First-principles data

We ran HSE06 on Ca3BN3 in P4/mmm and found that its calculated least direct gap is 1.34 eV.

We ran the study of adsorption in HSE06+D4 (starting from r2SCAN's structures) on the (0001) facet of Bi2Si3O9 in P6_3/m and found that its adsorption energy of H by HSE06+D4 is 0.57 eV.

We ran r2SCAN+rVV10 on HfCuGe2 in P4/nmm and found that its bulk modulus is 135 GPa.

We ran HSE06 on Ag2CuPO4 in P1 and found that its calculated band gap is 1.63 eV.